Relaxed structures from a DFT study of interstitial C near the interface of SiO2 on 4H-SiC(11-20)

They can include metastable forms and reference structures, such as a clean host or a free molecule. Learned potentials proposed many of the starting structures, and made any amorphous part.

A periodic cell (C161H8O114Si212), relaxed in HSE06:
495
Lattice="10.6618 10.0772 0 -10.6618 10.0772 0 0.455 0.5969 26.1351" pbc="T T T"
C -2.554 12.182 0.541
C 8.106 12.187 0.545
C -4.225 9.511 0.613
C 6.424 9.516 0.627
Si -7.854 10.224 0.631
C -7.829 12.149 0.597
C 2.829 12.161 0.6
Si 4.58 5.179 0.748
C -6.108 7.072 0.664
C 4.557 7.06 0.682
Si -4.316 7.614 0.678
Si 6.347 7.616 0.683
C 1.104 9.569 0.734
Si 2.836 10.245 0.654
Si -2.52 10.275 0.725
Si 8.124 10.283 0.735
Si 4.573 15.261 0.738
Si 1.03 2.629 0.78
C 0.94 4.525 0.797
C -4.325 4.591 0.842
Si -0.738 5.328 0.824
C -0.619 7.193 0.765
C -9.576 9.511 0.76
Si 1.026 12.731 0.786
Si -4.325 12.795 0.786
Si 6.333 12.798 0.788
C 0.943 14.62 0.803
C -4.32 14.665 0.844
Si -0.735 15.43 0.808
C -0.608 17.299 0.755
Si 1.156 7.691 0.897
Si 1.178 17.745 0.906
Si -1.634 12.798 2.147
Si 0.133 0.167 2.234
Si -1.64 2.719 2.155
C -3.39 7.102 2.236
C 7.277 7.103 2.237
C -6.977 9.613 2.2
C 3.692 9.618 2.224
C -1.63 9.65 2.243
C 9.022 9.655 2.245
Si -5.2 10.22 2.167
Si 0.147 10.241 2.224
Si 5.461 10.222 2.179
Si -6.961 12.74 2.197
Si 3.701 12.746 2.199
Si -1.61 17.847 2.247
C 0.124 2.051 2.271
C 3.685 4.549 2.259
C -1.635 4.607 2.297
Si -3.41 5.218 2.329
Si 1.914 5.167 2.298
Si -6.936 7.71 2.257
Si 3.725 7.716 2.263
Si -1.617 7.764 2.252
C -5.196 12.108 2.27
C 0.13 12.124 2.272
C 5.465 12.11 2.273
C 3.689 14.628 2.258
C -1.628 14.691 2.285
Si 1.918 15.241 2.307
Si -3.405 15.296 2.328
C 1.979 7.05 2.371
C 1.991 17.11 2.387
C -4.296 9.612 3.73
C 6.366 9.612 3.738
C -7.865 12.132 3.747
C -2.523 12.16 3.727
C 8.136 12.159 3.733
Si 1.017 2.678 3.801
C -4.31 4.568 3.829
C 1.022 4.563 3.827
Si -0.747 5.209 3.823
Si 4.583 5.196 3.795
C -6.044 7.097 3.782
C -0.742 7.11 3.795
C 4.615 7.096 3.785
Si -4.278 7.729 3.776
Si 1.038 7.721 3.836
Si 6.384 7.728 3.776
C -9.627 9.607 3.771
C 1.032 9.608 3.773
Si -7.854 10.241 3.753
Si 2.808 10.242 3.764
Si -2.524 10.268 3.767
Si 8.134 10.267 3.772
C 2.798 12.134 3.75
Si -4.305 12.754 3.791
Si 1.018 12.752 3.804
Si 6.354 12.755 3.794
C -4.309 14.645 3.827
C 1.022 14.635 3.83
Si -0.745 15.287 3.818
Si 4.583 15.275 3.794
C -0.739 17.188 3.793
Si 1.042 17.795 3.834
Si 0.139 0.166 5.313
C 0.132 2.057 5.33
Si -1.642 2.69 5.3
C -1.639 4.577 5.343
C 3.692 4.57 5.326
Si -3.414 5.205 5.346
Si 1.919 5.201 5.346
C -3.402 7.101 5.317
C 7.26 7.101 5.318
Si -6.957 7.721 5.312
Si -1.633 7.731 5.325
Si 3.705 7.722 5.316
C -6.967 9.61 5.294
C -1.643 9.622 5.306
C 3.694 9.61 5.303
C 9.021 9.622 5.308
Si -5.192 10.241 5.287
Si 0.137 10.243 5.314
Si 5.469 10.241 5.293
C -5.195 12.133 5.32
C 0.131 12.133 5.332
C 5.466 12.133 5.323
Si -6.973 12.757 5.297
Si -1.641 12.767 5.297
Si 3.689 12.758 5.299
C 3.692 14.648 5.325
C -1.639 14.654 5.339
Si -3.414 15.282 5.345
Si 1.918 15.277 5.347
Si -1.632 17.808 5.323
C 1.929 7.096 5.353
C 1.929 17.173 5.355
C -6.071 7.098 6.844
C 4.591 7.098 6.847
Si -4.298 7.726 6.847
Si 6.364 7.725 6.848
C -4.306 9.614 6.832
C 6.356 9.614 6.836
Si -7.859 10.243 6.837
Si -2.531 10.248 6.843
Si 2.802 10.243 6.842
Si 8.131 10.248 6.844
C -7.864 12.137 6.834
C -2.533 12.141 6.839
C 2.798 12.137 6.837
C 8.129 12.141 6.841
Si 1.021 2.684 6.865
C -4.305 4.573 6.872
C 1.027 4.573 6.876
Si -0.746 5.208 6.868
Si 4.584 5.203 6.859
C -0.741 7.104 6.858
Si 1.034 7.726 6.873
C -9.636 9.614 6.851
C 1.025 9.614 6.853
Si -4.31 12.761 6.857
Si 1.021 12.761 6.867
Si 6.352 12.761 6.859
C 1.027 14.649 6.876
C -4.305 14.65 6.871
Si -0.747 15.285 6.866
Si 4.584 15.281 6.859
C -0.742 17.181 6.857
Si 1.034 17.803 6.872
C 0.128 2.064 8.405
Si -1.646 2.689 8.386
C -1.637 4.577 8.395
C 3.693 4.572 8.392
Si -3.412 5.207 8.399
Si 1.92 5.206 8.406
C -3.406 7.102 8.38
C 1.925 7.101 8.401
C 7.256 7.102 8.382
Si -6.962 7.723 8.374
Si -1.632 7.728 8.389
Si 3.7 7.723 8.378
C -6.974 9.612 8.374
C -1.644 9.617 8.38
C 3.688 9.611 8.379
C 9.018 9.617 8.38
Si -5.199 10.245 8.374
Si 0.131 10.248 8.39
Si 5.463 10.244 8.378
C -5.201 12.138 8.392
C 0.128 12.141 8.406
C 5.461 12.139 8.394
Si -6.978 12.761 8.374
Si -1.646 12.766 8.384
Si 3.684 12.761 8.376
C 3.693 14.65 8.391
C -1.638 14.654 8.393
Si -3.412 15.284 8.398
Si 1.919 15.283 8.406
C 1.925 17.179 8.4
Si -1.633 17.805 8.388
Si 0.132 20.325 8.389
Si 1.015 2.689 9.948
C -4.3 4.575 9.934
C 1.032 4.576 9.943
Si -0.742 5.209 9.923
Si 4.587 5.203 9.926
C -6.066 7.097 9.896
C -0.735 7.103 9.919
C 4.596 7.097 9.9
Si -4.292 7.727 9.911
Si 1.036 7.729 9.932
Si 6.369 7.727 9.913
C -9.647 9.621 9.927
C -4.313 9.617 9.912
C 1.015 9.621 9.929
C 6.348 9.617 9.915
Si -7.87 10.242 9.911
Si -2.537 10.247 9.914
Si 2.793 10.242 9.916
Si 8.124 10.247 9.915
C -7.874 12.134 9.899
C -2.542 12.141 9.919
C 2.788 12.134 9.901
C 8.12 12.142 9.922
Si -4.317 12.764 9.934
Si 1.015 12.766 9.949
Si 6.345 12.764 9.936
C -4.3 14.652 9.933
C 1.031 14.653 9.941
Si -0.743 15.286 9.921
Si 4.587 15.28 9.924
C -0.735 17.181 9.918
Si 1.035 17.807 9.929
C -3.378 7.105 11.436
C 7.283 7.105 11.439
Si -6.956 7.713 11.421
Si 3.707 7.713 11.427
C -6.983 9.604 11.446
C -1.653 9.622 11.447
C 9.008 9.623 11.448
Si -5.219 10.252 11.445
Si 5.443 10.252 11.45
Si -6.994 12.758 11.429
Si 3.668 12.757 11.43
C 0.111 2.081 11.506
Si -1.659 2.692 11.459
C -1.626 4.579 11.452
C 3.697 4.563 11.458
Si -3.403 5.208 11.462
Si 1.932 5.211 11.475
C 1.933 7.104 11.459
Si -1.608 7.736 11.454
C 3.679 9.603 11.452
Si 0.121 10.258 11.469
C -5.218 12.144 11.474
C 5.444 12.144 11.476
C 0.111 12.158 11.507
Si -1.659 12.769 11.455
C 3.697 14.639 11.456
C -1.627 14.656 11.45
Si -3.403 15.285 11.461
Si 1.932 15.287 11.473
C 1.932 17.181 11.454
Si -1.609 17.813 11.454
Si 0.12 20.337 11.466
C -6.009 7.036 12.887
C 4.652 7.037 12.895
Si -4.277 7.741 12.943
Si 6.385 7.741 12.948
C -7.929 12.114 12.904
C 2.733 12.112 12.906
C -4.283 4.571 13.012
C 1.081 4.624 13.045
Si -0.711 5.233 12.964
Si 4.599 5.16 13
C -0.705 7.115 12.996
Si 1.076 7.745 13.008
C -4.357 9.632 12.975
C 1 9.621 13.001
C 6.305 9.631 12.981
Si -7.898 10.235 12.977
Si -2.579 10.228 12.976
Si 2.766 10.233 12.984
Si 8.083 10.228 12.979
C -2.58 12.125 12.983
C 8.084 12.125 12.989
Si -4.333 12.766 13.028
Si 6.329 12.765 13.031
C -4.283 14.649 13.013
C 1.081 14.7 13.042
Si 4.598 15.237 12.997
Si -0.711 15.31 12.961
C -0.705 17.192 12.994
Si 1.074 17.823 13.001
C 0.999 19.699 12.998
Si 1.016 2.726 13.055
Si 1.016 12.802 13.056
Si -1.685 2.735 14.435
Si -6.806 7.687 14.379
Si 3.861 7.687 14.392
Si -7.094 12.675 14.425
Si 3.568 12.675 14.425
Si -1.686 12.812 14.426
C -1.628 4.615 14.47
Si -3.379 5.305 14.489
C -3.402 7.165 14.489
C 2.079 7.212 14.53
C 7.263 7.164 14.494
Si -1.642 7.705 14.516
C -6.949 9.529 14.47
C 3.714 9.528 14.48
C -1.676 9.56 14.456
C 8.987 9.559 14.456
Si 0.033 10.221 14.498
Si 10.695 10.223 14.496
C -1.626 14.691 14.466
Si -3.377 15.381 14.489
C 2.076 17.288 14.518
Si -1.639 17.78 14.516
C 0.06 2.044 14.582
C 3.724 4.501 14.581
Si 1.993 5.332 14.591
Si -5.22 10.227 14.56
Si 5.445 10.226 14.569
C -5.307 12.123 14.554
C 0.058 12.118 14.581
C 5.356 12.123 14.557
C 3.723 14.578 14.576
Si 1.992 15.408 14.587
H -2.169 9.938 15.359
H 8.496 9.936 15.36
H -7.787 12.164 15.623
H 2.876 12.166 15.625
O -5.91 7.273 15.714
O 4.762 7.274 15.727
O -4.237 5.015 15.848
O 0.959 5.068 15.816
O -0.966 6.928 15.84
O -7.606 9.486 15.776
O -4.467 9.474 15.812
O 0.56 9.471 15.848
O 3.058 9.486 15.787
O 6.202 9.472 15.82
O -4.233 15.088 15.848
O 0.962 15.14 15.813
O -0.962 16.999 15.838
O 0.56 19.55 15.845
Si -0.647 5.321 15.901
O -2.212 12.421 15.944
O -5.189 12.771 15.85
O 5.473 12.775 15.852
Si -0.644 15.392 15.9
Si 1.783 18.495 15.94
O 0.339 2.442 15.968
Si -4.378 7.83 15.951
Si 6.297 7.828 15.964
Si 1.785 8.418 15.956
O 8.462 12.422 15.959
O 0.33 12.515 15.968
Si -5.673 14.358 15.979
Si 4.984 14.361 15.976
Si -0.967 2.817 16.929
Si -0.982 12.886 16.922
O -1.056 4.434 17.204
O -1.058 14.502 17.202
O 1.653 17.706 17.328
O 4.358 4.598 17.417
O -3.754 7.505 17.412
O 6.943 7.502 17.42
O 1.66 7.643 17.356
O 4.339 14.68 17.406
O -0.95 2.089 18.333
O -0.996 12.137 18.315
Si -3.554 8.13 18.901
Si 7.153 8.124 18.914
Si 1.696 17.891 18.926
Si 1.689 7.832 18.957
O -2.112 8.871 18.984
O 8.581 8.897 18.985
Si -6.127 14.376 18.985
Si 4.508 14.378 18.975
O 5.831 9.027 19.146
O -4.852 9.071 19.139
O -7.399 8.072 19.219
O 3.251 8.105 19.263
O 0.564 8.933 19.342
O -6.64 12.9 19.302
O 3.879 12.958 19.315
O 6.072 14.358 19.343
O 0.593 19.006 19.329
O -4.572 14.458 19.384
O -6.979 10.455 19.645
O 3.78 10.493 19.622
O 1.365 6.511 19.844
O 3.743 15.479 19.85
O 1.363 16.562 19.793
Si -1.338 2.135 19.897
O 3.689 5.336 19.859
Si -6.293 9.041 19.862
Si 4.395 9.053 19.874
Si -1.373 12.206 19.881
Si -0.886 9.221 20.002
Si -0.848 19.307 20.001
O -3.557 7.06 20.099
O 7.207 7.082 20.138
O 7.77 12.542 20.11
O -2.917 12.576 20.107
O 1.716 2.053 20.258
Si 3.274 11.838 20.273
Si -7.363 11.853 20.263
O 1.675 12.012 20.284
O -1.043 10.753 20.452
O 9.688 10.762 20.453
Si -3.799 13.804 20.646
Si 6.851 13.752 20.623
O -0.503 3.227 20.737
O -0.506 13.302 20.68
Si 2.442 15.807 20.745
Si 2.439 5.741 20.79
Si 0.981 3.023 21.319
O -2.978 4.868 21.301
Si 0.967 13.073 21.279
O 1.76 14.474 21.315
O -2.931 14.96 21.344
O 1.716 4.452 21.42
O -0.99 8.414 21.389
O -6.099 8.652 21.417
O 4.587 8.683 21.433
O -0.936 18.517 21.398
Si -3.585 6.337 21.54
Si -3.486 16.449 21.588
O 5.815 13.273 21.737
O -6.944 11.89 21.818
O 3.703 11.872 21.826
O -4.846 13.328 21.756
O 3.022 6.638 22.01
O 2.949 16.714 21.994
O -5.098 6.326 22.12
O 5.657 6.395 22.157
Si -6.313 7.365 22.373
Si 4.405 7.395 22.392
O -2.689 7.028 22.681
Si -5.659 12.308 22.679
Si 4.995 12.278 22.684
O -2.55 17.104 22.728
O 1.013 2.337 22.794
Si -1.758 8.329 22.796
O 0.971 12.463 22.771
Si -1.669 18.45 22.827
O -4.766 11.024 23.01
O 5.896 11.002 23.029
O -2.677 9.597 23.157
O 7.998 9.594 23.155
O -6.291 7.871 23.905
O 4.403 7.892 23.927
Si 7.199 10.75 23.949
Si -3.475 10.757 23.939
O -0.67 8.109 23.972
O -2.578 12.105 23.964
O 8.086 12.108 23.955
O -6.119 13.003 24.05
O 4.551 13.003 24.045
O -0.528 18.365 23.979
O -0.616 3.775 24.083
O -0.636 13.874 24.064
Si 0.865 3.143 24.183
Si 0.848 13.236 24.174
O 2.229 4.027 24.371
O 2.228 14.097 24.366
O -3.061 4.557 24.467
O 1.602 10.478 24.459
O -3.074 14.637 24.472
Si -2.01 3.301 24.779
Si -2.013 13.387 24.775
Si 3.645 3.669 25.145
Si 3.644 13.741 25.136
Si -6.705 8.337 25.385
Si 3.987 8.345 25.408
Si -0.417 8.843 25.374
C 1.083 9.985 25.433
O -4.164 10.465 25.401
O 6.509 10.483 25.415
Si -0.353 19.054 25.422
Si -2.887 5.779 25.542
O -3.201 7.4 25.494
O 7.449 7.404 25.492
O -6.785 9.975 25.495
Si -2.89 15.864 25.54
O 0.774 2.449 25.647
O 4.321 5.092 25.564
O 3.97 9.969 25.576
O -1.442 10.101 25.557
O 9.16 10.111 25.552
O 4.32 15.166 25.557
O 0.975 20.025 25.553
O -1.282 5.626 25.726
O 2.466 7.789 25.71
O 0.708 12.605 25.669
O -1.283 15.722 25.713
O 2.472 17.814 25.724
H -4.645 12.961 25.756
H 6.017 12.964 25.755
H 1.906 5.527 26.057
H 1.923 15.611 26.066

A periodic cell (C161H8O114Si212, charge -1, net moment 1 μB), relaxed in HSE06:
495
Lattice="10.6618 10.0772 0 -10.6618 10.0772 0 0.455 0.5969 26.1351" pbc="T T T"
C 8.103 12.179 0.548
C 6.422 9.498 0.617
Si -7.875 10.217 0.635
C -7.843 12.145 0.6
C -2.592 12.145 0.563
Si 4.589 5.175 0.727
C -6.131 7.049 0.663
C 4.565 7.06 0.664
C -0.623 7.224 0.736
Si -4.336 7.592 0.691
Si 6.363 7.591 0.666
C -4.286 9.481 0.652
C 1.096 9.596 0.749
Si 2.82 10.233 0.676
Si -2.574 10.254 0.723
Si 8.118 10.274 0.729
C 2.834 12.13 0.651
Si 4.537 15.226 0.718
C -0.617 17.28 0.749
Si 1.02 2.632 0.781
C 0.929 4.529 0.787
C -4.345 4.578 0.836
Si -0.744 5.356 0.801
C -9.593 9.499 0.765
Si -4.339 12.773 0.792
Si 1.025 12.756 0.848
Si 6.327 12.785 0.794
C -4.308 14.646 0.825
C 0.977 14.636 0.832
Si -0.712 15.402 0.794
Si 1.152 7.734 0.854
Si 1.17 17.73 0.905
Si -1.642 2.721 2.149
Si -1.635 12.781 2.146
Si 0.122 0.162 2.234
C 3.684 4.551 2.246
C -3.391 7.09 2.239
C 7.274 7.091 2.236
Si -1.613 7.769 2.234
C -6.998 9.606 2.207
C 3.694 9.604 2.231
C 9.013 9.646 2.244
C -1.636 9.653 2.23
Si -5.226 10.212 2.181
Si 5.458 10.21 2.176
Si 0.148 10.273 2.238
Si -6.971 12.74 2.196
Si 3.7 12.73 2.219
Si -1.613 17.833 2.242
C 0.118 2.048 2.272
C -1.638 4.611 2.282
Si -3.418 5.21 2.321
Si 1.909 5.178 2.281
C 1.969 7.058 2.347
Si -6.946 7.702 2.257
Si 3.721 7.707 2.252
C -5.216 12.102 2.282
C 5.468 12.099 2.285
C 3.691 14.616 2.271
C -1.626 14.682 2.275
Si 1.928 15.244 2.324
Si -3.402 15.283 2.315
C 0.129 12.149 2.35
C 1.986 17.112 2.396
C -4.303 9.607 3.736
C 6.365 9.605 3.739
C -7.873 12.132 3.749
C -2.531 12.157 3.736
C 8.137 12.156 3.734
Si 1.012 2.68 3.798
C -4.309 4.561 3.831
C 1.02 4.564 3.817
Si -0.75 5.211 3.811
Si 4.58 5.192 3.784
C -6.046 7.092 3.784
C -0.744 7.111 3.786
C 4.612 7.089 3.781
Si -4.279 7.724 3.772
Si 1.037 7.723 3.819
Si 6.381 7.72 3.77
C -9.638 9.606 3.776
C 1.028 9.608 3.786
Si -7.866 10.239 3.754
Si 2.804 10.237 3.768
Si -2.529 10.266 3.758
Si 8.13 10.263 3.77
C 2.799 12.129 3.775
Si -4.311 12.749 3.792
Si 6.355 12.749 3.798
Si 1.018 12.757 3.844
C -4.311 14.64 3.821
C 1.025 14.64 3.849
Si -0.745 15.279 3.812
Si 4.584 15.269 3.794
C -0.743 17.184 3.793
Si 1.037 17.794 3.837
Si 0.133 0.166 5.314
C 0.129 2.058 5.331
Si -1.643 2.69 5.297
C -1.639 4.576 5.338
C 3.689 4.568 5.321
Si -3.414 5.204 5.343
Si 1.916 5.201 5.336
C -3.403 7.099 5.318
C 1.926 7.095 5.346
C 7.257 7.097 5.317
Si -6.958 7.72 5.312
Si -1.633 7.731 5.316
Si 3.702 7.718 5.31
C -6.972 9.61 5.296
C -1.646 9.621 5.304
C 3.693 9.606 5.308
C 9.017 9.619 5.309
Si -5.195 10.239 5.288
Si 0.136 10.243 5.319
Si 5.467 10.237 5.292
C -5.2 12.131 5.325
C 5.468 12.13 5.331
Si -6.977 12.755 5.295
Si -1.644 12.763 5.299
Si 3.69 12.755 5.309
C 3.693 14.647 5.333
C -1.641 14.652 5.338
Si -3.416 15.278 5.338
Si -1.635 17.804 5.32
C 0.128 12.132 5.365
Si 1.919 15.28 5.356
C 1.928 17.175 5.361
C -6.071 7.098 6.847
C 4.589 7.096 6.845
Si -4.298 7.725 6.845
Si 6.363 7.723 6.845
C -4.308 9.613 6.835
C 6.355 9.611 6.838
Si -7.862 10.242 6.836
Si -2.533 10.247 6.839
Si 2.801 10.241 6.844
Si 8.129 10.246 6.843
C -7.866 12.136 6.836
C -2.537 12.14 6.844
C 2.798 12.136 6.849
C 8.129 12.14 6.843
Si 1.02 2.685 6.863
C -4.304 4.572 6.874
C 1.027 4.573 6.872
Si -0.747 5.208 6.862
Si 4.582 5.202 6.853
C -0.742 7.104 6.854
Si 1.034 7.725 6.866
C -9.639 9.615 6.854
C 1.024 9.612 6.86
Si -4.312 12.76 6.857
Si 1.02 12.761 6.882
Si 6.353 12.76 6.861
C -4.307 14.649 6.87
C 1.027 14.65 6.886
Si -0.748 15.283 6.864
Si 4.584 15.281 6.86
C -0.743 17.18 6.858
Si 1.032 17.803 6.874
C 0.128 2.065 8.406
Si -1.646 2.689 8.384
C -1.637 4.577 8.393
C 3.693 4.572 8.39
Si -3.411 5.208 8.397
Si 1.919 5.206 8.401
C -3.406 7.102 8.381
C 1.924 7.101 8.398
C 7.255 7.101 8.382
Si -6.962 7.724 8.375
Si -1.632 7.729 8.384
Si 3.699 7.722 8.374
C -6.975 9.612 8.376
C -1.645 9.617 8.38
C 3.688 9.611 8.382
C 9.017 9.617 8.382
Si -5.2 10.245 8.374
Si 0.131 10.247 8.392
Si 5.463 10.244 8.377
C -5.203 12.139 8.395
C 0.127 12.141 8.419
C 5.461 12.138 8.398
Si -6.98 12.761 8.373
Si -1.648 12.765 8.385
Si 3.684 12.761 8.381
C -1.638 14.654 8.394
C 3.694 14.65 8.397
Si -3.413 15.284 8.395
Si 1.919 15.284 8.41
C 1.924 17.18 8.404
Si -1.634 17.805 8.387
Si 0.13 20.326 8.389
Si 1.014 2.69 9.946
C -4.299 4.576 9.935
C 1.032 4.577 9.941
Si -0.742 5.209 9.919
Si 4.587 5.204 9.923
C -6.066 7.098 9.899
C -0.735 7.104 9.918
C 4.596 7.097 9.898
Si -4.292 7.728 9.91
Si 1.036 7.73 9.928
Si 6.369 7.727 9.912
C -9.647 9.622 9.929
C -4.314 9.618 9.914
C 1.015 9.621 9.932
C 6.348 9.617 9.917
Si -7.87 10.243 9.911
Si -2.538 10.248 9.912
Si 2.793 10.242 9.916
Si 8.124 10.248 9.915
C -7.875 12.135 9.901
C -2.543 12.142 9.922
C 2.788 12.135 9.907
C 8.121 12.143 9.923
Si -4.318 12.764 9.934
Si 6.346 12.764 9.937
C -4.3 14.653 9.933
C 1.032 14.655 9.947
Si -0.743 15.286 9.92
Si 4.588 15.282 9.926
C -0.735 17.182 9.92
Si 1.035 17.808 9.931
Si 1.015 12.767 9.955
C -3.378 7.106 11.437
C 7.284 7.107 11.44
Si -6.954 7.715 11.424
Si 3.707 7.714 11.423
C -6.982 9.605 11.448
C -1.653 9.624 11.447
C 9.008 9.624 11.449
Si -5.219 10.254 11.446
Si 5.443 10.253 11.449
Si -6.993 12.759 11.428
Si 3.669 12.759 11.433
C 0.111 2.083 11.506
Si -1.659 2.693 11.458
C -1.626 4.581 11.451
C 3.698 4.564 11.457
Si -3.402 5.21 11.461
Si 1.932 5.212 11.471
C 1.933 7.105 11.456
Si -1.608 7.737 11.452
C 3.679 9.604 11.453
Si 0.121 10.26 11.469
C -5.218 12.146 11.476
C 5.445 12.145 11.478
C 0.11 12.159 11.512
Si -1.659 12.77 11.455
C 3.698 14.641 11.46
C -1.626 14.658 11.451
Si -3.403 15.287 11.46
Si 1.932 15.29 11.477
C 1.933 17.184 11.458
Si -1.609 17.815 11.455
Si 0.121 20.338 11.466
C -6.008 7.039 12.892
C 4.652 7.039 12.893
Si -4.275 7.744 12.944
Si 6.385 7.743 12.949
C -7.928 12.116 12.905
C 2.733 12.115 12.909
C -4.282 4.573 13.014
C 1.082 4.625 13.042
Si -0.71 5.235 12.962
Si 4.599 5.162 12.998
C -0.704 7.116 12.994
Si 1.076 7.747 13.004
C -4.356 9.634 12.976
C 0.999 9.623 13.001
C 6.304 9.633 12.981
Si -7.895 10.237 12.977
Si -2.578 10.231 12.975
Si 2.764 10.236 12.984
Si 8.083 10.23 12.979
C -2.58 12.128 12.982
C 8.084 12.128 12.99
Si -4.333 12.769 13.029
Si 6.33 12.767 13.031
C -4.282 14.652 13.012
C 1.083 14.704 13.047
Si 4.599 15.239 13.001
Si -0.709 15.313 12.962
C -0.705 17.195 12.997
Si 1.077 17.826 13.005
C 1.001 19.702 12.998
Si 1.017 2.728 13.051
Si 1.016 12.805 13.057
Si -1.683 2.737 14.434
Si -6.799 7.691 14.387
Si 3.858 7.689 14.386
Si -7.093 12.679 14.425
Si 3.569 12.679 14.429
Si -1.685 12.815 14.422
C -1.626 4.617 14.468
Si -3.377 5.308 14.489
C -3.399 7.167 14.489
C 2.077 7.213 14.523
C 7.261 7.168 14.499
Si -1.64 7.707 14.514
C -6.945 9.534 14.471
C 3.712 9.53 14.479
C -1.675 9.562 14.455
C 8.988 9.562 14.457
Si 0.034 10.223 14.498
Si 10.695 10.227 14.493
C -1.625 14.695 14.465
Si -3.376 15.385 14.488
C 2.08 17.295 14.525
Si -1.64 17.783 14.519
C 0.062 2.047 14.577
C 3.725 4.504 14.58
Si 1.994 5.334 14.586
Si -5.216 10.231 14.562
Si 5.442 10.229 14.566
C -5.306 12.128 14.557
C 0.058 12.121 14.579
C 5.356 12.126 14.556
C 3.725 14.582 14.583
Si 1.993 15.413 14.593
H -2.167 9.939 15.358
H 8.498 9.941 15.361
H -7.785 12.168 15.624
H 2.879 12.169 15.629
O -5.9 7.282 15.722
O 4.755 7.275 15.72
O -4.233 5.017 15.848
O 0.962 5.069 15.812
O -0.962 6.929 15.836
O -7.602 9.498 15.776
O -4.46 9.478 15.813
O 0.561 9.471 15.847
O 3.057 9.482 15.787
O 6.197 9.478 15.818
O -4.23 15.091 15.847
O 0.961 15.148 15.818
O -0.965 17.003 15.842
O 0.562 19.56 15.843
Si -0.643 5.323 15.899
O -2.215 12.425 15.936
O -5.192 12.776 15.854
O 5.479 12.776 15.85
Si -0.646 15.395 15.903
Si 1.787 18.508 15.944
O 0.347 2.446 15.959
Si -4.364 7.835 15.958
Si 6.286 7.834 15.967
Si 1.782 8.414 15.953
O 8.47 12.423 15.96
O 0.327 12.522 15.963
Si -5.673 14.365 15.982
Si 4.989 14.362 15.982
Si -0.954 2.817 16.926
Si -0.986 12.886 16.919
O -1.05 4.434 17.202
O -1.064 14.503 17.199
O 1.649 7.623 17.342
O 1.664 17.738 17.341
O 4.365 4.619 17.418
O -3.714 7.511 17.408
O 6.899 7.518 17.436
O 4.356 14.678 17.417
O -0.92 2.085 18.327
O -1.006 12.122 18.298
Si 1.704 7.791 18.947
Si -3.511 8.146 18.899
Si 7.105 8.144 18.93
Si 1.691 17.941 18.939
O -2.085 8.92 18.968
O 8.551 8.884 18.995
Si -6.144 14.364 18.985
Si 4.542 14.362 18.985
O -4.832 9.056 19.113
O -7.401 8.112 19.243
O 3.274 8.05 19.219
O 5.801 9.082 19.165
O 4.203 12.829 19.271
O -6.814 12.95 19.268
O 0.572 19.056 19.315
O 0.587 8.889 19.353
O -4.589 14.317 19.374
O 6.086 14.54 19.401
O -6.894 10.496 19.628
O 3.604 10.437 19.671
O 1.39 6.461 19.824
O 3.613 15.332 19.848
O 1.347 16.624 19.804
Si -1.357 2.152 19.879
O 3.76 5.37 19.885
Si -6.26 9.062 19.86
Si 4.348 9.05 19.877
Si -1.325 12.213 19.879
Si -0.856 9.233 20.002
O 7.757 12.618 20.023
Si -0.875 19.319 20
O -3.479 7.101 20.117
O 7.136 7.078 20.133
O 1.804 12.351 20.121
O -2.88 12.52 20.133
Si 3.333 11.892 20.238
O 1.654 1.935 20.283
Si -7.407 11.848 20.255
O -0.928 10.771 20.439
O 9.603 10.77 20.451
O -0.488 13.355 20.62
Si 6.87 13.817 20.621
O -0.509 3.219 20.738
Si -3.794 13.729 20.657
Si 2.464 5.706 20.785
Si 2.394 15.843 20.773
Si 0.971 2.975 21.316
O -2.917 4.892 21.314
Si 0.984 13.175 21.267
O -2.973 14.939 21.317
O 1.765 4.378 21.361
O -1.019 8.435 21.384
O -6.047 8.687 21.412
O 4.554 8.651 21.425
O -0.932 18.523 21.394
O 1.622 14.64 21.463
Si -3.529 6.359 21.551
Si -3.517 16.427 21.579
O -6.991 11.925 21.807
O 3.754 11.915 21.793
O -4.811 13.217 21.774
O 5.873 13.303 21.753
O 3 6.603 22.027
O 2.996 16.775 21.954
O -5.056 6.359 22.1
O 5.638 6.372 22.176
Si -6.27 7.398 22.364
Si 4.384 7.373 22.397
O 1.052 12.354 22.604
O -2.636 7.008 22.716
Si -5.693 12.249 22.694
Si 5.033 12.296 22.679
O -2.553 17.084 22.694
O 0.99 2.323 22.804
Si -1.763 8.353 22.808
Si -1.673 18.429 22.82
O 5.918 10.994 22.991
O -2.771 9.562 23.129
O -4.92 10.897 23.052
O 7.994 9.57 23.155
O -6.276 7.879 23.904
O 4.398 7.897 23.92
Si 7.196 10.733 23.941
O -0.645 8.202 23.957
Si -3.607 10.659 23.974
O -2.833 12.057 24.02
O 8.089 12.089 23.964
O -6.134 12.989 24.046
O -0.63 13.348 24.006
O -0.535 18.346 23.975
O -0.627 3.771 24.088
O 4.635 12.983 24.07
Si 0.851 3.137 24.189
Si 0.874 12.615 24.241
O 2.219 4.017 24.367
O 2.189 13.692 24.416
O -3.074 4.542 24.468
O 1.256 10.937 24.484
O -2.992 14.582 24.453
Si -2.021 3.292 24.782
Si -2.025 13.244 24.768
Si 3.636 3.659 25.143
Si 3.624 13.628 25.151
Si -6.715 8.333 25.384
Si 3.976 8.354 25.399
Si -0.427 8.951 25.368
O -4.282 10.35 25.44
O 6.495 10.451 25.4
Si -0.361 19.036 25.42
Si -2.904 5.772 25.537
O -3.233 7.387 25.496
O 7.501 7.355 25.502
O -6.834 9.967 25.492
O -1.64 10.044 25.514
O 3.916 9.982 25.549
C 0.94 10.146 25.516
O 9.153 10.096 25.548
Si -2.828 15.803 25.525
O 4.318 5.081 25.553
O 4.251 15.104 25.563
O 0.961 20.016 25.557
O 0.763 2.443 25.652
O -1.298 5.631 25.716
O 2.476 7.773 25.701
O -1.212 15.648 25.672
O 2.462 17.804 25.72
H -4.677 12.942 25.772
H 6.02 12.93 25.768
O 0.535 12.678 25.908
H 1.905 5.527 26.049
H 1.954 15.584 26.074
